DFT results

crystal, space group, theory, result
CaO2, Immm, DFT (LDA), static permittivity 9
HfNb2WP4, Pmm2, DFT-PBEsol, elastic Debye temperature 475.4 K
Sr3Sc2Cu2O5Te2, I4/mmm, DFT-r2SCAN, computed band gap 2.2 eV
Ta4TiW5, P4/mmm, HISS+SOC, density of states within about 0.2 eV of the Fermi level 0.787 states/eV per atom